{"compound": "clean W(110)", "system": "surface W atom (bonded to H and 10 W, and to N and C of the adsorbate; 0.2 Å above the adsorbate-free surface's top heavy atom; one of 2 alike) beside reacted Ti(NMe2)4 (split into C8H23N4Ti (on W) and H (on W)), adsorbed at a surface density of 0.88 × 10¹⁴ per cm²", "method": "PBEsol ΔSCF on r2SCAN+rVV10 geometries", "remark": "its lab check passed, but had no case like this; other products may be lower", "W 4f7/2 core-level binding energy relative to E_F (calibrated against one experimental peak) [eV]": 31.51, "W 4f7/2 core-level shift with respect to the substrate line [eV]": 0.12}
{"compound": "W(110)/a-HfO₂/W(110)", "system": "W atom (bonded to 1 O at 2.29 Å, 10 W at 2.60 to 3.35 Å and 1 Hf at 2.73 Å; in the electrode's outer plane) in a stack", "method": "LAK ΔSCF on r2SCAN geometries", "remark": "atoms' shifts narrowly missed their lab check; one small model of the interface; the stack has a lower, rebuilt form", "W 4f7/2 core-level binding energy referenced to E_F and calibrated against one experimental peak [eV]": 30.86, "W 4f core-level shift relative to the mean binding energy inside the electrode [eV]": -0.30}